clean (110)-oriented molybdenum surface, one impact of a neutral 5 eV F atom, normal incidence, impact line 0.87 Å from a top Mo atom and 0.84 Å from another Mo atom 2.1 Å below the top, slab at 0 K; r²SCAN (remark: not checked against measurements; one trajectory, not a mean); energy of the relaxed slab containing the F, plus the ejecta at rest, minus that of the untouched slab and the free projectile: -4.95 eV
Si(100)-(2×1), with one Cl on each dimer atom, one impact of a neutral 5 eV Cl atom, incident along the normal, on a line that passes 1.91 Å from Si 1.2 Å below the top and 0.14 Å from Si 2.5 Å below the top, slab at 0 K; r²SCAN+rVV10 on r²SCAN geometries (remark: not checked against measurements; one trajectory, not a mean); energy of the relaxed slab containing the Cl, plus the ejecta at rest, minus that of the untouched slab and the free projectile: -1.55 eV
fluorinated monoclinic HfO2(-111) at a coverage of 18.3 F nm⁻², one impact of a neutral 50 eV Ar atom, incident at 75° from the normal, on a line that passes 0.66 Å from F 1.8 Å above the top and 1.29 Å from F 1.0 Å above the top, slab at 0 K; r²SCAN+rVV10 on r²SCAN geometries (remark: not checked against measurements; one trajectory, not a mean); lasting change in total energy on going from the undisturbed target and free incident particle to the relaxed target plus any departed particles at rest: 1.43 eV
initially bare TiN(100), after adding 8.4 O per nm², one impact of a neutral 25 eV Ar atom, incident along the normal, aimed at a point 0.1 Å from the highest Ti atom, on a line that passes 0.10 Å from Ti at the top and 1.90 Å from O 0.2 Å above the top, slab at 0 K; r²SCAN (remark: not checked against measurements; one trajectory, not a mean); lasting change in total energy on going from the undisturbed target and free incident particle to the relaxed target plus any departed particles at rest: 0.97 eV